Calculated properties

formula  space group  case  theory  result
MAX-phase Sc<sub>2</sub>GaC  -  -  r2SCAN+rVV10  ΔE<sub>f</sub> -0.6 eV atom⁻¹
Cd3I4Cl2  Pmmn  -  r2SCAN, of the electrons alone, at long wavelengths  birefringence 0.131; refr. index 2.071
PdAlSi  F-43m, cubic  wavelength: 633, thickness: 10  GGA-PBEsol  metric chroma (C*) 21; solar absorptance α<sub>s</sub> (flat surface) 35 %; visible light transmittance of a 10 nm thick film 51 %; spectral bandwidth of optical hyperbolicity 0.00 eV
Ti<sub>3</sub>N<sub>3</sub>ICl<sub>2</sub>  Pmmm, orthorhombic  -  optB86b-vdW  net spin moment 0.0 μ_B/atom
Bi<sub>12</sub>ThO<sub>20</sub>  I23, cubic  -  r²SCAN  hole effective mass in the heaviest direction 1.62 m0; energy separation between the highest and second-highest valence bands at the VBM k-point 0.00 eV; smallest splitting between the lowest and next conduction bands near the conduction band minimum 0.00 eV; minimum VB1–VB2 splitting over states near the VBM 0.00 eV; energy separation between the CBM and the opposite-spin conduction band edge 0.00 eV; depth of the highest opposite-spin valence state below the valence band maximum 0.00 eV
2H-AgCoO<sub>2</sub>  -  temperature: 300  Boltzmann equation in PET-MAD, on a structure that the potential relaxed and DFT didn't  MLIP-BTE ⟨κ<sub>lat</sub>⟩ at 300 K 75.87 W/mK; lattice contribution to the thermal conductivity at 300 K, maximum over all directions (Boltzmann transport, machine-learnt potential) 97.31 W/mK; LTC in the most thermally resistive direction at 300 K from the phonon Boltzmann equation with MLIP force constants 33 W/mK; ratio of largest to smallest principal lattice thermal conductivity at 300 K from the phonon Boltzmann equation with a machine-learnt potential 2.95; orientation-averaged phonon thermal conductivity at 300 K excluding phonon-isotope scattering (BTE with MLIP force constants) 77.08 W/mK; mean frequency-normalised phonon linewidth at 300 K from MLIP-based Boltzmann transport 0.4 %
ScSn<sub>5</sub>  Cmcm, orthorhombic  -  GGA-PBEsol  D<sub>calc</sub> 6.98 g cm⁻³; total density of states (TDOS) at E<sub>F</sub> 0.53 per eV per atom
CsAlMo<sub>2</sub>O<sub>8</sub>  P-4, tetragonal  -  r²SCAN  net spin moment 0.0 μ_B/atom
Au<sub>3</sub>TaTe<sub>4</sub>  P-43m, cubic  -  PBEsol, of the electrons alone, at long wavelengths  refr. index 3.269; birefringence 0.000
Li<sub>2</sub>BeB  P2<sub>1</sub>/m, monoclinic  -  GGA-PBE  mean atomic volume 13 Å3/atom
BaAg2Zn  R-3m  -  r²SCAN  calculated band gap E<sub>g</sub> 0.0 eV
Sc(SCN)Cl2  Pmc21  -  r2SCAN+rVV10  frequency of the lowest-lying optical mode 27 cm-1; wavenumber of the highest vibrational mode at the Brillouin zone center with TO–LO splitting 2170 cm-1; total bandwidth of hyperbolic dispersion 231 cm-1; ω<sub>min</sub> of the polar optical modes 136 cm-1
Pb<sub>2</sub>Si<sub>5</sub>O<sub>12</sub>  I-4, tetragonal  -  r²SCAN  net spin moment 0.0 μ_B/atom
WC-type TaAs  -  -  r²SCAN  mean atomic volume 17 Å3/atom
SiTe  Cmc2<sub>1</sub>, orthorhombic  -  Boltzmann equation in r2SCAN+rVV10  orientation-averaged phonon thermal conductivity at 300 K from r²SCAN Boltzmann transport calculations 9.56 W/mK; r2SCAN BTE phonon thermal conductivity κ<sub>ph</sub> in the direction of poorest heat conduction at 300 K 1.58 W/mK; off-diagonal fraction κ<sub>OD</sub>/κ<sub>L</sub> at 300 K (BTE, r2SCAN) 0.0 %; average frequency-normalised phonon broadening at 300 K from r2SCAN including dispersion interactions 0.8 %; κ<sub>L</sub>,max/κ<sub>L</sub>,min (r2SCAN+vdW, 300 K) 8.8
YCl  P6<sub>3</sub>/mmc, hexagonal  -  r²SCAN  net spin moment 0.0 μ_B/atom